Calculated properties

1. NaCl-type LaP: RPA on RPBE's orbitals, for r2SCAN+rVV10's lowest face γ_RPA 0.81 J/m^2
2. Sc6N5 (C2/m, No. 12): DFT-r2SCAN formation enthalpy -2.0 eV per atom
3. ordered Ba0.5Ca0.5O2 (P-1, No. 2): DFT-r2SCAN shear modulus of elasticity 37 GPa, modulus of elasticity 96 GPa
4. GaHf (Pbcm, No. 57): DFT-r2SCAN bulk elastic modulus 128 GPa
5. KTl3Se2 (C2/m): r2SCANh calculated band gap 0.9 eV
6. D019 PtCo3(0001) surface: RPBE ΔE_O (RPBE) 0.17 eV, RPBE adsorption energy of CO -1.26 eV, RPBE adsorption energy of O relative to that of CO 1.44 eV
7. olivine-type Ca2SiSe4: DFT-r2SCAN calculated band gap 2.9 eV
8. CIF3 (Cmce): r2SCAN+rVV10 magnetization M 0.0 μB per atom
9. Cu2GeTeS2 (Imm2, No. 44), Co_Cu: r2SCAN, against HSE06's band edges donor level below the CBM 0.54 eV, energy separation between the deepest defect level and the nearest band edge 0.46 eV, defect PL peak position 0.43 eV, classical carrier capture barrier ΔE_b 0.40 eV
10. GaAg2BSe4 (I-4, No. 82), temperature: 300, carriers: electrons, doping: 19: DFT-r2SCAN electron drift mobility along the second-best axis at T = 300 K from AMSET 413 cm²/Vs, relative contribution of polar optical phonons to electron scattering in the pure crystal at 300 K 87 %, intrinsic electron–polar-phonon scattering rate at 300 K 24.9 per ps, electron mobility at n = 10¹⁹ cm⁻³ and 300 K (AMSET) 429 cm²/Vs, AMSET n-type conductivity at 300 K for n = 10¹⁹ cm⁻³ 687 S/cm, maximum n-type power factor along the best axis at 300 K (AMSET) 7.0 μW/(cm K²)
11. Sc3SiTe2(131) surface (C2/m, No. 12): DFT-r2SCAN E_surf 0.6 J/m^2
12. FeCd2SbO6 (R3, No. 146): r2SCAN+U maximum on-site magnetic moment 3.99 μB, magnetization 0.00 T, FM stabilisation energy against the most favourable competing order -6 meV per magnetic atom
13. Sc2PdIn (Fm-3m), (110) surface: DFT-r2SCAN workfunction 3.8 eV
14. La8Ge5S (I-4): DFT-r2SCAN bulk elastic modulus 53 GPa
15. Cr2PdO6 (Pnnm, No. 58): DFT-r2SCAN formation enthalpy -1.6 eV per atom
16. Bi3SbTe6 (R3m, No. 160): DFT-HSE06 calculated direct gap E_g^dir 0.78 eV, calculated fundamental gap including spin–orbit effects 0.06 eV
17. ZrCa4N4 (P-1, No. 2): DFT-r2SCAN mean atomic volume 17 Å³/atom
18. Zr2FeGa8 (P4/mmm), (113) surface: DFT-r2SCAN workfunction 4.4 eV
19. monoclinic Sn5Cu6(112) surface: RPBE ΔE_O (RPBE) 0.93 eV, RPBE adsorption energy of CO -0.46 eV, RPBE adsorption energy of O relative to that of CO 1.40 eV
20. Ge2SiSe6 (C2/c, No. 15): r2SCAN+rVV10 mean atomic volume 27 Å³/atom
21. ZnErKO3 (Cmcm, No. 63): DFT-r2SCAN mass density 5.57 g/cm³, energy above the convex hull of competing phases 107 meV atom⁻¹
22. SrV4O8 (C2/m): r2SCAN+U mass density 3.93 g/cm³, energy above the convex hull of competing phases 86 meV atom⁻¹
23. Ca2PI(0001) surface (R-3m, No. 166): r2SCAN+rVV10 (remark: may be polar) E_surf 1.0 J/m^2
24. NbLiO2(11-20) surface (P63/mmc, No. 194), atoms: as cut, against: water: band alignment (HSE06, as a correction to r2SCAN+rVV10) HSE06 driving force for photocatalytic H₂ evolution at pH 7 3.09 eV, HSE06 driving force for water oxidation at pH 7 -1.90 eV, min(HER margin, OER margin) at pH = 7 from HSE06 -1.90 eV
25. orthorhombic GaAgS2(110) surface: DFT-r2SCAN E_surf 0.5 J/m^2
26. V2SnO6 (P-31m, No. 162): r2SCAN+rVV10 mean atomic volume 10 Å³/atom
27. Al3Fe4Mn (P4/mmm, No. 123): DFT-r2SCAN (remark: the magnetic order is undecided) maximum on-site magnetic moment 3.56 μB, magnetization 0.44 T, absolute DOS spin polarization at E_F 19 %, FM stabilisation energy against the most favourable competing order -61 meV per magnetic atom
28. Sn2NaSe3(101) surface (Immm, No. 71): r2SCAN+rVV10 E_surf 0.4 J/m^2
29. ordered Mg0.5Hg0.25Cd0.25Se (P-4m2, No. 115): DFT-HSE06 calculated band gap 1.2 eV
30. CuPd3Er4(110) surface (Im-3m, No. 229): DFT-r2SCAN E_surf 1.2 J/m^2
31. TbTaO4 (P2/c): DFT-r2SCAN (remark: 4f moments left out) magnetization M 0.0 μB per atom
32. Cd2Sb2O7(110) surface (Fd-3m, No. 227): DFT-r2SCAN IP 6.2 eV